According to LC-ωPBE-D3(BJ)/SMD//B3LYP-D4 with no outer waters, [Mn(H2O)6]³⁺(aq) + C6H5O7³⁻(aq) ⇌ [Mn(C6H5O7)(H2O)3](aq) + 3 H2O (ligand, in any protonation state: citrate) (remark: the same calculation in ωB97M-V/SMD missed its lab check; the method's mean absolute error on like measurements is 10.4 log units) has a base-10 logarithm of the binding constant K at 25 °C of 46.2.
At the r²SCAN with HSE06 band edges level, a Na atom occupying an In lattice site (Na_{In}) in ordered In0.5Al0.5P (space group P-4m2) (with the pure elements as reservoirs) (remark: not checked against measurements) shows a formation energy for EF in the middle of the band gap of 1.85 eV and a thermodynamically stable charge state at EF = E_VBM + Eg/2 of -2 e.
At the HSE06-D3(BJ)//r²SCAN+rVV10 level, the reaction As2(g) → As2* (adsorption of a growth species) on bare GaP (110) surface (1.25 nm² cell) (remark: not checked against measurements) shows an E_ads (negative = bound) of -1.67 eV.
At the RPBE on r²SCAN geometries level, the recoil ejection of OH from the surface of rearranged form of bare monoclinic HfO2(001), then modified (added HCl: 0.9 per nm²) (kick along the outward normal to the group OH as a whole, which has 2 O-Hf bonds to the surface and whose O lies 0.94 Å below the highest atom, 1.06 nm² cell at 0 K) (remark: not checked against measurements) shows a neutral OH removal energy at frozen geometry of 5.74 eV.
According to r²SCAN molecular dynamics, a lattice N atom given an initial recoil energy in boron nitride (hexagonal BN structure, bonded to 3 B, 192-atom cell at 0 K, at r2SCAN+rVV10's lattice, kicked about 3° off [0001], 88° from pointing at a bonded neighbour, on a line that passes 0.2 Å from the B atom 3.2 Å ahead) (remark: not checked against measurements; from the kinematics of one head-on collision with a free atom) has a threshold Xe ion energy for any lasting displacement damage of 89.3 eV and a threshold electron energy for any lasting knock-on damage of 170 keV.
At the DD-RSH-CAM level, F on S's site in Zn4SeS3 (space group P-43m) (an ordered alloy) (remark: this method missed its lab check) shows an upper limit of the stable charge-state range of 1 e and a lowest stable defect charge state of -1 e.
According to ωB97M-V/SMD//B3LYP-D4, the aqueous oxidation of the Si-Si bond of SiF3-SiH2PH2 (a cluster model of phosphorus-doped silicon) by peracetic acid (3 further explicit waters, etchant at 1 mol/L, multistep oxidation) (remark: this method missed its lab check) has an activation free energy at 25 °C (largest rise from the reactants or any earlier minimum) of 52.9 kJ mol⁻¹, a base-10 logarithm of the per-bond Eyring rate in s⁻¹ at 25 °C and an etchant concentration of 1 mol L⁻¹ of 3.5 and an Eyring log(k2/M⁻¹ s⁻¹) per bond at 25 °C and infinite dilution of 3.5.
At the transition-state theory with Eckart tunneling on PW6B95-D3(BJ)//ωB97X-D3(BJ) level, the gas-phase ligand exchange Ta(CH3O)5 + Si2H6 → TaH(CH3O)4 + CH3OSiH2SiH3 (remark: not checked against measurements) shows a log10 of the bimolecular rate constant in cm³/(molecule·s) at 100 °C (high-pressure limit) of -19.2, a log10 of the bimolecular rate constant in cm³/(molecule·s) at 200 °C (high-pressure limit) of -18.5, a log10 of the bimolecular rate constant in cm³/(molecule·s) at 300 °C (high-pressure limit) of -17.9 and a log10 of the bimolecular rate constant in cm³/(molecule·s) at 400 °C (high-pressure limit) of -17.6.
At the LAK on r²SCAN geometries level, an In atom (bonded to 6 O at 2.06 to 2.53 Å) in amorphous indium gallium oxide with an atomic In:Ga ratio of 2:1 (defect-free, quenched sample 3) (remark: such values missed their lab check, which had only other elements; a learned potential made the glass; the sign means little, as η is near 1) shows a ¹¹⁵In quadrupolar coupling constant C_Q of -174 MHz.
According to PBEsol, Y+P co-substituted Hf0.5Zr0.5O2 with the tetragonal P42/nmc structure (cation-site fractions: 3.12% Y, 3.12% P) (stress-free, one quasi-random Hf15Zr15YPO64 cell) (remark: not checked against measurements) has a calculated band gap (counting any defect levels) of 4.20 eV.
At the r2SCAN level, a Cu atom occupying a Hf lattice site (Cu_{Hf}) in ordered Hf0.5Zr0.5O2 (space group Cmmm) (remark: the spin is unsure) shows an unpaired electron number in the q = 0 state of 1, an unpaired electron number in the q = -1 state of 2, an unpaired electron number in the q = -2 state of 1, an unpaired electron number in the q = -3 state of 0.0, a Cu site-projected magnetic moment inside the PAW augmentation sphere, defect charge 0 of 0.72 Bohr magnetons and a Cu site-projected magnetic moment inside the PAW augmentation sphere, defect charge -1 of 0.95 Bohr magnetons.
At the r²SCAN+rVV10 on rev-vdW-DF2 geometries level, an ordered monolayer of the thiol C6HF5S (R-SH → RS* + ½ H2, R = pentafluorophenyl) on bare Ir(111) (3.14 molecules per nm², 2 per cell) (remark: not checked against measurements) shows a work function of the bare surface of 5.64 eV.